Calculated properties

MoF6 on Mo(110) with 14.3 preadsorbed Al atoms per nm², slab area 1.12 × 10⁻¹⁴ cm² per cell; rev-vdW-DF2 (remark: an adsorbed state may be short-lived); shortest bond from adsorbate F to surface Al: 1.76 Å; longest Mo-F bond length within the adsorbate: 2.35 Å